Calculated properties

Compound	Space group	Case	measured	Theory	Remark	Work function [eV]
MgLaPdSi2	I-4m2	(100) slab, 8.3 Å thick film	-	HSE	-	3.67
CmPd3	-	(111) film, about 7 Å thick, with Hf for the outermost Cm	-	DFT-LDA	-	5.07
NbPtS2Te2	-	2D slab	-	rSCAN	doubtful	4.66
Cu2Al5	-	slab cut parallel to the (101) plane, ca. 8 Å thick, outermost copper exchanged for cobalt	-	r²SCAN	doubtful	4.16
ScTe	P63/mmc	(11-20) surface, 4.1 Å film	-	GGA-PBEsol	-	3.90
Ca2PtAu	Amm2	(010) slab, 3.9 Å thick film	-	r²SCAN	-	2.65
CrWN2	R3m	(11-20) surface, 8.5 Å film	-	GGA-PBEsol	not the ground state; doubtful	4.53
hafnium mononitride	P63/mmc	(10-10) slab, 8.1 Å thick film	HfN (Fm-3m): work function = 3.7 eV	GGA-PBEsol	-	3.80
RhPt	I41/amd	(110) slab, 8.2 Å thick film	-	r2SCAN+SOC	-	4.91
Pt7ZnSi2	I4/mmm	(100) slab, 5.9 Å thick film	-	HSE	-	5.16
IrNi3Se8	P-3m1	2D slab, layer count 3	-	GGA-PBEsol	-	5.00
YRh2B2C	I4/mmm	(100) slab, 9.4 Å thick film	-	DFT-LDA	-	4.55